DFT results

Crystal  lab value  Functional  Remark  Result
AlSb(110) with a Pt3Sn overlayer  -  DFT-r2SCAN  -  interface energy E_int -0.85 J m⁻²
cubic RuTe2(110) covered by rhombohedral CsICl2(10-11)  -  r2SCAN+rVV10  -  ideal work of separation 1.18 J m⁻²; minimum atom–atom distance between film and substrate 2.42 Å; interface dipole potential 0.98 eV
6H-SiC(000-1) with a MgLa overlayer  -  DFT-r2SCAN  -  interface energy E_int 1.08 J m⁻²
trigonal SrMg2N2(0001) covered by tetragonal Ta2Ni(101)  -  r2SCAN+rVV10  -  minimum atom–atom distance between film and substrate 1.92 Å; interface dipole potential 2.58 eV
c-BN(110) with a VRh3 overlayer  -  DFT-r2SCAN  -  interface energy E_int 3.67 J m⁻²
AlF3(01−12) with an Ir(001) overlayer  -  r2SCAN+rVV10  -  interfacial spacing d 2.15 Å
cubic SrS(100)/rhombohedral Ba3As2O8(0001)  -  r2SCAN+rVV10 with HSE06 band edges  -  VBO (SrS relative to Ba3As2O8) 2.18 eV; CBO (SrS relative to Ba3As2O8) -0.67 eV
Al0.875Ga0.125Sb/InP0.5Sb0.5 on Al0.875Ga0.125Sb(001)  -  HSE06 + spin-orbit coupling  -  CBO (InP0.5Sb0.5 relative to Al0.875Ga0.125Sb) -0.937 eV; VBO (Al0.875Ga0.125Sb relative to InP0.5Sb0.5) -0.051 eV; calculated band gap E_g of Al0.875Ga0.125Sb 1.470 eV; calculated band gap E_g of InP0.5Sb0.5 0.482 eV
In0.25Al0.75Sb/In0.8125Ga0.1875As0.6875Sb0.3125 on AlSb(001)  -  HSE06 + spin-orbit coupling  -  CBO (In0.8125Ga0.1875As0.6875Sb0.3125 relative to In0.25Al0.75Sb) -1.332 eV; VBO (In0.25Al0.75Sb relative to In0.8125Ga0.1875As0.6875Sb0.3125) 0.051 eV; calculated band gap E_g of In0.25Al0.75Sb 1.350 eV; calculated band gap E_g of In0.8125Ga0.1875As0.6875Sb0.3125 0.069 eV
tetragonal MgF2(110) covered by orthorhombic Nb2B3(010)  -  r2SCAN+rVV10  this method failed a lab check: work of separation  ideal work of separation 1.06 J m⁻²
diamond-type C(110) with a Ni(001) overlayer  Ni on C (graphite): work of adhesion = 2.63 J/m² (1823 K, liquid metal, contact angle)  r2SCAN+rVV10  this method failed its lab check  ideal work of separation 5.17 J m⁻²; adhesion work (no more than twice the surface energy of the metal) 5.17 J m⁻²; contact angle 39 °
tetragonal TaP(001) on orthorhombic Sb2Se3(100)  -  r2SCAN+rVV10 with HSE06 band edges  this method failed a lab check: a barrier's change between two metals on one substrate  Schottky barrier height for electrons 0.80 eV; Schottky barrier height for holes 0.54 eV
trigonal Sm2O2S(0001)/tetragonal Ga2Te5(100)  -  r2SCAN+rVV10 with HSE06 band edges  4f levels left out  VBO (Sm2O2S relative to Ga2Te5) 0.21 eV; CBO (Sm2O2S relative to Ga2Te5) 2.65 eV
Na(110) on TiO2-ended SrTiO3(001) (cubic perovskite structure)  -  r2SCAN+rVV10  this method failed a lab check: a work of adhesion's change between two substrates  ideal work of separation 1.47 J m⁻²; adhesion work (no more than twice the surface energy of the metal) 0.53 J m⁻²; contact angle 0 °
ZrS2/ZrSeS bilayer  -  HSE06 with r2SCAN's spin-orbit shift  -  calculated band gap E_g of ZrSeS 1.376 eV; calculated band gap E_g of ZrS2 1.981 eV
3C-SiC with an amorphous Al2Sn2O7 overlayer  -  dielectric-dependent PBE0  a learned potential made the glass; this method failed its lab check  calculated E_g of the dielectric 4.338 eV
CdSe(0001) with a Hf overlayer  -  DFT-r2SCAN  -  interface energy E_int -0.76 J m⁻²
AlGaN2(000-1) with a Ni2Ga3 overlayer  -  DFT-r2SCAN  -  interface energy E_int 2.03 J m⁻²
orthorhombic TiGe2(111) on tetragonal CuAlS2(101)  -  r2SCAN+rVV10 with HSE06 band edges  this method failed a lab check: a barrier's change between two metals on one substrate  Schottky barrier height for electrons 1.62 eV; Schottky barrier height for holes 1.52 eV
N-terminated Ta2N(−12−11) with a Ni(111) overlayer  -  r2SCAN+rVV10  -  interfacial spacing d 1.22 Å
body-centered cubic Mo(110) on orthorhombic AlTaO4(010)  -  r2SCAN+rVV10 with HSE06 band edges  this method failed a lab check: a barrier's change between two metals on one substrate  Schottky barrier height for electrons 0.50 eV; Schottky barrier height for holes 4.48 eV
crystalline HfMo gate electrode on amorphous HfO2, with 7 interfacial O atoms per nm²  -  r2SCAN with HSE06 band edges  a learned potential made the glass; doubtful  Schottky barrier height for holes 4.335 eV
α-BaCu2Se2(001) covered by L12 TmIn3(110)  -  r2SCAN+rVV10  this method failed a lab check: work of separation  ideal work of separation 1.67 J m⁻²
cubic SiGe(110) covered by cubic MgPd(110)  -  r2SCAN+rVV10  -  minimum atom–atom distance between film and substrate 2.40 Å; interface dipole potential -0.83 eV